First-principles data

crystal, space group, theory, remark, mixing enthalpy with respect to P2/m Hg2Tl4SeO and P2/m Hg2Tl4TeO [meV atom⁻¹]
Hg4Tl8TeSeO2, "C2/m, no. 12", DFT (r2SCAN), doubtful: it relaxed to a cell whose proportions differ from the given one's by over 8%, 4.937